formula & case & theory & remark & total intrinsic atomic orbital charge on the outer waters [e] \\
\hline
aqueous [Ce(OH)3(H2O)3] & octahedral, doublet & ωB97M-V/SMD//B3LYP-D4 with 12 explicit outer waters & - & -0.21 \\
aqueous [Ga(C3H2O4)(H2O)4]⁺ & octahedral, singlet, ligand bound by 2 carboxyl O; ligand, in any protonation state: malonate & ωB97M-V/SMD//B3LYP-D4 with 12 explicit outer waters & - & 0.47 \\
[Mn(C$_{4}$H$_{4}$O$_{6}$)(H$_{2}$O)$_{3}$](aq) & octahedral, sextet, ligand bound by 1 alcohol OH and 2 carboxyl O, protonated at alcohol O and coordinated alcohol O; ligand, in any protonation state: L-tartrate & ωB97M-V/SMD//B3LYP-D4 with 12 explicit outer waters & - & 0.01 \\
[CoF(OH)(H$_{2}$O)$_{4}$](aq) & oct., spin mult. 4 & ωB97M-V/SMD//B3LYP-D4 with 12 explicit outer waters & - & -0.01 \\
[V(NH$_{3}$)(H$_{2}$O)$_{5}$]3+ in water & geometry: octahedral, multiplicity: 3 & ωB97M-V/SMD//B3LYP-D4 with 12 explicit outer waters & - & 0.89 \\
aqueous [Fe(C2H8N2)2(H2O)2]³⁺ & octahedral, doublet, ligand bound by 4 amine N; ligand, in any protonation state: ethylenediamine & ωB97M-V/SMD//B3LYP-D4 with 12 explicit outer waters & - & 0.54 \\
aqueous [GaCl3(OH)]⁻ & tetrahedral, singlet & ωB97M-V/SMD//B3LYP-D4 with 12 explicit outer waters & - & -0.18 \\
monoanion [VOF$_{3}$(H$_{2}$O)]⁻ in water solution & trigonal bipyramidal, doublet & ωB97M-V/SMD//B3LYP-D4 with 12 explicit outer waters & - & -0.14 \\
[Pb(C$_{3}$H$_{4}$N$_{2}$)(OH)(H$_{2}$O)$_{2}$]⁺(aq) & seesaw, singlet, ligand bound by 1 ring N, protonated at ring N; ligand, in any protonation state: pyrazole & ωB97M-V/SMD//B3LYP-D4 with 12 explicit outer waters & - & 0.11 \\
[Zn(C$_{2}$H$_{8}$N$_{2}$)$_{2}$(H$_{2}$O)$_{2}$]²⁺(aq) & octahedral, singlet, ligand bound by 4 amine N; ligand, in any protonation state: ethylenediamine & ωB97M-V/SMD//B3LYP-D4 with 12 explicit outer waters & - & 0.26 \\
[Fe(C$_{3}$H$_{4}$N$_{2}$)(H$_{2}$O)$_{5}$]²⁺(aq) & octahedral, quintet, ligand bound by 1 ring N, protonated at ring N; ligand, in any protonation state: pyrazole & ωB97M-V/SMD//B3LYP-D4 with 12 explicit outer waters & - & 0.49 \\
monoanion [Te(C$_{6}$H$_{5}$O$_{7}$)(OH)$_{4}$]⁻ in water solution & octahedral, singlet, ligand bound by 1 alcohol O and 1 carboxyl O, protonated at carboxyl O; ligand, in any protonation state: citrate & ωB97M-V/SMD//B3LYP-D4 with 12 explicit outer waters & - & -0.09 \\
[Ga(C$_{3}$H$_{6}$NO$_{3}$)(H$_{2}$O)$_{4}$]²⁺(aq) & octahedral, singlet, ligand bound by 1 amine N and 1 carboxyl O, protonated at alcohol O; ligand, in any protonation state: L-serinate & ωB97M-V/SMD//B3LYP-D4 with 12 explicit outer waters & - & 0.65 \\
[Co(C$_{2}$H$_{8}$N$_{2}$)(OH)(H$_{2}$O)$_{3}$]⁺(aq) & octahedral, quartet, ligand bound by 2 amine N; ligand, in any protonation state: ethylenediamine & ωB97M-V/SMD//B3LYP-D4 with 12 explicit outer waters & - & 0.03 \\
[FeF$_{6}$]³⁻ dissolved in water & sextet state, octahedral geometry & ωB97M-V/SMD//B3LYP-D4 with 12 explicit outer waters & - & -0.69 \\
aqueous [Ba(HO2)(H2O)8]⁺ & capped square antiprismatic, singlet, ligand bound by 1 O, protonated at O; ligand, in any protonation state: peroxide & ωB97M-V/SMD//B3LYP-D4 with 12 explicit outer waters & - & 0.19 \\
monoanion [Ga(HP$_{2}$O$_{7}$)(OH)(H$_{2}$O)$_{3}$]⁻ in water solution & octahedral, singlet, ligand bound by 2 phosphoryl O, protonated at phosphoryl O; ligand, in any protonation state: pyrophosphate & ωB97M-V/SMD//B3LYP-D4 with 12 explicit outer waters & - & -0.07 \\
[TiO(H$_{3}$SiO$_{4}$)$_{2}$(H$_{2}$O)$_{2}$](aq) & square pyramidal, singlet, ligand bound by 2 O, protonated at O ×6; ligand, in any protonation state: silicate & ωB97M-V/SMD//B3LYP-D4 with 12 explicit outer waters & - & 0.30 \\
[Mg(H$_{2}$PO$_{4}$)(H$_{2}$O)$_{5}$]⁺(aq) & octahedral, singlet, ligand bound by 1 phosphoryl O, protonated at phosphoryl O ×2; ligand, in any protonation state: phosphate & ωB97M-V/SMD//B3LYP-D4 with 12 explicit outer waters & - & 0.39 \\
[NiF$_{2}$(H$_{2}$O)$_{4}$](aq) & geometry: octahedral, multiplicity: 3 & ωB97M-V/SMD//B3LYP-D4 with 12 explicit outer waters & - & 0.00 \\
[Al(C$_{6}$H$_{8}$N$_{3}$O$_{2}$)(H$_{2}$O)$_{3}$]²⁺(aq) & octahedral, singlet, ligand bound by 1 amine N, 1 carboxyl O and 1 ring N, protonated at ring N; ligand, in any protonation state: L-histidinate & ωB97M-V/SMD//B3LYP-D4 with 12 explicit outer waters & - & 0.57 \\
[GeCl$_{4}$(H$_{2}$O)](aq) & TBP geometry, singlet & ωB97M-V/SMD//B3LYP-D4 with 12 explicit outer waters & a species often fell apart among outer waters & 0.25 \\
aqueous [TiF(H2O)5]²⁺ & octahedral, doublet & ωB97M-V/SMD//B3LYP-D4 with 12 explicit outer waters & - & 0.81 \\
[Si(H$_{3}$SiO$_{4}$)$_{2}$(OH)$_{2}$](aq) & tetrahedral, singlet, ligand bound by 2 O, protonated at O ×6; ligand, in any protonation state: silicate & ωB97M-V/SMD//B3LYP-D4 with 12 explicit outer waters & - & 0.33 \\